Simulation summary

YCo2Ge2 in I4/mmm; PBEsol; near-Fermi-level density of states (DOS, window half-width ≈ 0.2 eV) 0.646 states/eV per atom